Computed values

* trigonal barium lead telluride Ba2PbTe3 [P-3m1]: r²SCAN volume 41 Å³ per atom
* monoclinic yttrium indium aluminum nitride Y2InAlN4 [C2/m]: r²SCAN (remark: doubtful) mean electron effective mass 0.49 electron masses